Computed values

| Crystal | Space group | Case | Theory | Remark | Result |
|---|---|---|---|---|---|
| β-Ga2O3 | C2/m | complex of a hydrogen interstitial and a lithium-on-gallium substitution, charge 0, spin 1/2, on the Ga site with 4 O at a mean 1.84 Å, about C1 symmetry, nucleus: Ga with 4 O at 1.82 to 1.86 Å, 3.3 Å from the atom with the most spin | HSE06 | the isotropic part lacks core polarization | principal value of A(⁶⁹Ga) closest to zero -15.1 MHz; middle principal value of A(⁶⁹Ga) by magnitude -16.4 MHz; ⁶⁹Ga principal hyperfine coupling constant (largest in magnitude) -16.7 MHz |
| a-InZnO (In:Zn = 1:2) | - | O atom (bonded to 2 In and 2 Zn; 3.19 Å from the defect) at an O vacancy holding one H (charge -1; as H on metal; the missing O was bonded to 3 Zn; nearest metals Zn at 1.7 Å, Zn at 1.7 Å, Zn at 2.8 Å, Zn at 3.1 Å and In at 3.1 Å) | LAK on r²SCAN geometries | such values missed their lab check; a learned potential made the glass; it may ionize in a larger cell; metals trap two of the electrons, and in HSE06 such forms are almost never as stable as charge +1; includes a lasting rearrangement of the glass | C_Q (e²qQ/h) of ¹⁷O 2.71 MHz |
| ZnInGaO4 | R3m | Fe on In's site, ordered model, charge +2, 3 unpaired electrons, no free-carrier scattering, 1e20 defects/cm³ | PBEsol (partly with r²SCAN force constants) + T-matrix and Boltzmann transport | the same calculation in r2SCAN missed its lab check on dopants that give free carriers; the defect's scattering is probably a little low; leaves out scattering by the defect's spin or reorientation; the change in the bonds probably reaches beyond the atoms calculated; the real, disordered material conducts heat much less well | average phonon-defect scattering rate at 0.5 THz due to force-constant changes only 0.057 ns⁻¹ |
| a-GaZnO (Ga:Zn = 2:1) | - | Zn atom (neighbours O at 1.92, 2.12, 2.23 and 2.32 Å; H at 1.66 Å; nearest metal Ga at 2.90 Å; 1.66 Å from the defect) at interstitial H (charge -1; as H on metal; nearest metals Zn at 1.7 Å, Ga at 1.7 Å, Ga at 3.2 Å, Ga at 3.3 Å and Ga at 3.4 Å) | r2SCAN | not checked against measurements; a learned potential made the glass; usually not the lowest form at this charge; includes a lasting rearrangement of the glass; without the cell's charged background, about 0.2 eV higher per unit of positive charge; with the core hole its sign may differ | Zn 1s binding energy shift without final-state effects, relative to the Zn average in the defect-free film 0.57 eV; initial-state Zn 1s core-level binding energy shift relative to the same atom in the defect-free structure 0.15 eV |
| lanthanum- and titanium-doped Pca2_1 Hf0.5Zr0.5O2 with the two dopants on 12.5% and 6.25% of the cation sites respectively and 3.12% of the O sites vacant for charge compensation | - | σ = 0, Hf13Zr13La4Ti2O62 SQS (one configuration), monodomain, direction 1 = longest axis, direction 3 = +P defined from the fluorite structure | r2SCAN | not checked against measurements | d31 -0.3 pm/V; d32 -1.3 pm/V; d15 2.1 pm/V; d24 12.3 pm/V |
| bare Ni(111) | - | ordered monolayer of the amine C18H39N (R-NH2 → RNH2*, R = octadecyl), 3.85 molecules per nm², 1 per cell | r²SCAN+rVV10 on rev-vdW-DF2 geometries | not checked against measurements | ΔE_rxn per molecule (vs uncoated surface + gas, negative if favourable) -2.35 eV; substrate workfunction (WF) before SAM deposition 5.00 eV |
| interstitial O at the Σ3 (112)[1-10] symmetric tilt grain boundary in diamond-cubic Si | - | defect charge 0, 1 atom per 1.45 nm² of GB plane | r2SCAN | not checked against measurements | minimum segregation energy over all sites, relative to an interstitial site in bulk Si (negative if bound) -0.77 eV |
| short-circuited Pt/PbZr0.5Ti0.5O3/Pt heterostructure (tetragonal P4mm film, all layers (001)-oriented) | - | 16 cation planes thick, ending in (Zr,Ti)O2 below and PbO above, ordered alloy, fcc Pt strained to fit the film, abrupt single-domain model | r²SCAN+rVV10 | not checked against measurements | lower principal misfit strain in the electrode fitted to the film (+ tensile, − compressive) 1.3 %; principal strain ε_max of the electrode constrained to the film lattice (negative if compressive) 1.3 % |